Simulation summary

- InGa3AlSb5 in Imm2: TPSSh calculated Eg (direct) 0.634 eV
- VPbAsO6 in #149: TASK calculated Eg (direct) 0.927 eV
- Mo2CGe in R3m, on the lattice of V2CGe: HSE06 hybrid DFT calculated band-gap energy 0.0 eV
- Ta2TiSi2C5 in #156: HSE06 hybrid DFT lowest ω_opt(Γ) (< 0 if imaginary) 54.51 cm-1